DFT results

orthorhombic CsRbS₂ [Imm2] by DFT (PBEsol) => mean electronic relative permittivity 3.094, long-wavelength refractive index (mean over directions) 1.759
rutile MoO2 [P42/mnm], (110) surface, 6.5 Å film by HSE06 hybrid DFT => calculated band gap 0.00 eV
tetragonal Y₂Pd₄Ga₃Ge [P4̄m2], neutral Pd-on-Ga antisite defect (4-fold site), pure-element reservoirs, 30-atom supercell by r2SCAN meta-GGA => formation energy 0.47 eV
monoclinic Hf₄ZrSe₁₀ [C2/m], two-dimensional crystal, N = 2 layers by DFT-LDA => electron affinity 5.38 eV
Ag2TeCl6 [R-3], sheet, 1 layer by rev-vdW-DF2 => electron affinity 4.71 eV
orthorhombic Mg₃HgSe₄ [Pmn2₁], Bi atom occupying a Hg lattice site, sublattice concentration 1/4 by r2SCAN+D3(BJ)-ATM => substitution energy 1.31 eV
full-Heusler Co₂FeAl, Cd atom occupying a Co lattice site, sublattice concentration 1/16 by PBEsol+DMFT => largest lasting moment of a d shell in the paramagnet 2.524 μB, largest instantaneous moment of a d shell 2.743 μB
orthorhombic Pb₄SnSe₂Te₃ [Imm2], (010) surface plane, 6.3 Å slab by r2SCAN+rVV10 => electron affinity 3.16 eV
AgCu2Al4 [R-3m] by DFT (PBEsol) => volume 14.7 Å³/atom
Ni2Al2Se5 [P-3m1], sheet, 1 layer by r2SCAN+rVV10 (remark: not the ground state; doubtful) => calculated band gap 0.00 eV
cubic Li₄V₄Os₄Sn₃Pb [P4̄3m] by PET-MAD-S 1.6+D3(BJ) (machine-learned potential) => shear modulus (Hill average) 28.38 GPa, Young's modulus (Hill average) 80.55 GPa, highest zone-centre vibration of the computed cell 419.0 cm⁻¹, energy of mixing from LiVOsSn and LiVOsPb in the F-43m structure -1.421 meV/atom, Poisson's ratio (Hill average) 0.419, longitudinal speed of sound in a polycrystal 4.324 km/s
cubic Cr₆GaGe [Pm3̄], Zn atom occupying a Ga lattice site, sublattice concentration 1/4 by r2SCAN+SOC (remark: doubtful: it includes the strain energy of another functional's geometry) => substitution energy 0.80 eV